| compound | space group | case | method | remark | maximum zone-center phonon frequency (no LO-TO splitting) [cm^-1] |
|---|---|---|---|---|---|
| AlGa3Sr | I4mm | - | PET-OMAD-S (machine-learned potential) | without LO-TO splitting | 306 |
| Rh2Re | Cmcm | +2% biaxial strain in the (010) plane, other dimensions held | SevenNet-0 (machine-learned potential) | without LO-TO splitting | 173 |
| V2C | R-3m | - | GAM | without LO-TO splitting | 688 |
| Pd5Mg | Cmmm | at 4.5 GPa | DFT-PBEsol | without LO-TO splitting | 286 |